| crystal | space group | system | method | result |
|---|---|---|---|---|
| (11-22) trigonal Ti6ON surface | P-31c | - | r2SCAN meta-GGA | surface energy σ 2.01 J m-2 |
| FeTi2O5 | Cmcm | - | r2SCAN+U | net spin moment 0.00 μB/atom |
| monoclinic indium gallium aluminum oxide InGaAl2O6 | C2/c | - | r2SCAN meta-GGA | ΔHf -2.54 eV per atom |
| tetragonal AlAg2BS4 | I-4 | - | DD-r2SCANH with spin-orbit coupling | smallest vertical gap relative to the band gap Eg, both from DD-r2SCANH 0.18 eV |
| (113) tetragonal intermetallic Pd2Cu5Ga surface | P4/mmm | - | r2SCAN meta-GGA | surface energy σ 1.56 J m-2 |
| orthorhombic lanthanum indium oxide LaInO | Cmcm | - | HSE06 hybrid DFT | atomic volume 23.9 Å³/atom |
| (10-13) hexagonal calcium zinc germanide Ca2ZnGe3 surface | P6_3/mmc | - | r2SCAN meta-GGA | surface energy σ 0.89 J m-2 |
| Sr4CdTl3 | I4/mmm | (114) surface | DFT (PBEsol) | E_vac − EF 2.97 eV |